Ca2ZrSnP2N2 in P2/m; r2SCAN; volumetric mass density 4.372 g/cm^3; mean nearest-neighbour distance 2.495 Å; lattice parameter along the a axis 6.510 Å; b-axis lattice constant 3.579 Å; length of lattice vector c 6.619 Å; interaxial angle β in the conventional cell 110.6 deg
Ag2HgSnS2Te2 in #5, S-site As (AsS), 1 in 8; mBEEF; theoretical gap between the highest occupied and lowest unoccupied levels 0.000 eV
NiAs-type SnCu, Sn-site Al (AlSn), 1 in 16; r2SCAN; lattice parameter along the a axis 4.113 Å; length of lattice vector c 5.020 Å; mean dopant-site bond length (CN = 6) 2.619 Å; atomic volume change ΔΩ/Ω0 -1.291 %
Mn8N in #225, N-site P (PN), 1 in 4; r2SCAN (remark: doubtful: the cells may be in different spin or electronic states, so their differences needn't come from the stated change); mean density of states in a window of roughly ±0.4 eV centred on EF 0.611 states/eV per atom; degree of spin polarisation around EF 16.58 %; total spin moment ms of the cell 17.38 μ_B; maximum local spin moment 3.843 μ_B
HfFePdAl in #119, Al-site Ni (NiAl), 1 in 8; PBEsol; substitutional energy 1.5 eV
SrMg2PtIn in I4mm; PET-OMAD-S (machine-learned potential); K0 48 GPa
Ba4La3YTe8 in #166; r²SCAN+rVV10; mean density of states in a window of roughly ±0.4 eV centred on EF 0.501 states/eV per atom
Ca2ZrO4 in Pbam, (100) surface, 14.2 Å film; HISS; theoretical Eg^dir 4.426 eV
V6IrNi in #200, Ir-site Cu (Cu_Ir), 1 in 4; HSE06; mean density of states in a window of roughly ±0.4 eV centred on EF 0.759 states/eV per atom
CaCdPb in #189, (10-10) surface, 13.3 Å film; PBEsol; theoretical electronic band gap 0.0 eV
Sc6RuTe2 in P31m, Hf substituting for Sc (11-fold site), 1 in 18; r2SCAN; mean density of states in a window of roughly ±0.4 eV centred on EF 0.841 states/eV per atom
Mn2FeCoAl2 in #99; PBEsol; νH 0.247; longitudinal acoustic velocity (polycrystalline average) 7.146 km s⁻¹; aggregate shear-wave velocity VS 4.140 km s⁻¹; θD^el 608.7 K
CrBO4 in #82; r2SCAN; V/N 12 Å3/atom
Ga4PAsSb2 in #8, P-site Si (SiP) (site 1 of 2), 1 in 4; HSE06; theoretical maximum gap around the Fermi energy 0.764 eV; theoretical gap between the highest occupied and lowest unoccupied levels 0.000 eV
MgPb3S4 in R-3m, (10-10) surface, 5.8 Å film; PET-OMAD-S (machine-learned potential); surface energy per unit area 0.5 J/m2
AsS2 in C2, sheet, 3 layers; r²SCAN+D3(BJ)-ATM; effective mass of electrons 1.32 m0